At the r²SCAN level, an O vacancy near the interface of SiO$_2$ on relaxed Si$_{0.25}$Ge$_{0.75}$(001) (3.1 Å into the amorphous SiO2 from interface 1, at a site bonded to 2 Si) (remark: one site in one model; one charge is only metastable; not converged with the cell's size; the same calculation in HSE06 missed its lab check) shows a Fermi level position above the Si$_{0.25}$Ge$_{0.75}$ VBM where the stable charge state changes between +2 and +1 of -0.99 eV, a Fermi level position above the Si$_{0.25}$Ge$_{0.75}$ VBM where the stable charge state changes between +2 and 0 of -1.89 eV and a Fermi level position above the Si$_{0.25}$Ge$_{0.75}$ VBM where the stable charge state changes between +1 and 0 of -2.78 eV.